Simulation summary

Within DFT (r2SCAN), a (110) slab of tetragonal Rh$_4$Pd$_5$ (I4/mmm, tetragonal) is found to have a surface energy of 1.97 J/m². A (110) slab of orthorhombic MnFe$_2$B$_4$ (Immm, orthorhombic) was studied in DFT (r2SCAN), where its surface energy equals 2.05 J/m². The (100) surface of In3GaP4 (P-43m) was studied in DFT (r2SCAN), where its surface energy equals 1.03 J/m². Within DFT (r2SCAN), a (100) slab of orthorhombic Rb$_2$BaO$_2$ (Pbcn, orthorhombic) is found to have a surface energy of 0.27 J/m². Within r2SCAN+D4, a (11$\bar{1}$) slab of triclinic GaS$_2$ (P$\bar{1}$, triclinic) is found to have a surface energy of 0.32 J/m². A (211) slab of cubic Nb$_3$Co (Pm$\bar{3}$n, cubic) was studied in DFT (r2SCAN), where its surface energy equals 2.52 J/m². The (10-12) surface of MgMn2Sb2 (P-3m1) was studied in DFT (r2SCAN) (remark: may be polar), where its surface energy equals 0.66 J/m². Within r2SCAN+rVV10, the (011) surface of SbTe5 (P2/m) (remark: perhaps lowered by a distortion) is found to have a surface energy of 0.32 J/m². Within DFT (r2SCAN), a (11$\bar{2}$4) slab of hexagonal TbZnAl (P6$_3$/mmc, hexagonal) is found to have a surface energy of 1.30 J/m².